First-principles data

When CaBiTaO5 [Pbca] is calculated with HSE06 hybrid DFT, the calculated band-gap energy is 4.33 eV.